Calculated properties

Pb2Sn2SeSTe2 (space group P2/m) / r²SCAN (remark: doubtful: the cell and its end members may not have kept one structure) / energy of mixing from PbSnSeTe and PbSnSTe in the P2/m structure: 5.816 meV/atom